Sc at the Σ9 (221)[1-10] symmetric tilt grain boundary in bcc Mo, one solute atom per 0.89 nm² | DFT (PBEsol) (remark: the same calculation in r2SCAN missed its lab check) | segregation energy at the preferred site with respect to the substitutional position in bulk Mo (negative = exothermic) -1.18 eV